| Crystal | System | Functional | Remark | Initial state (IS) energy with the noninteracting neutral passivated defect and H2O gas molecule as the reference [eV] | Saddle-point energy measured from the neutral passivated site and a gas-phase H2O molecule at infinite separation [eV] | Energy of the reaction end point, taking the isolated charge-neutral passivated site plus H2O(g) as zero [eV] |
|---|---|---|---|---|---|---|
| three-coordinated Si defect (2 × N, 1 × O neighbors) near the interface of Si(001) with Si2N2O | 3.5 Å into the amorphous Si2N2O from interface 1, total charge 0, reaction: Si-H + H2O → Si-OH + H2 | DFT (r2SCAN) | one path at one site in one model; not checked against measurements | 0.03 | 1.67 | -0.09 |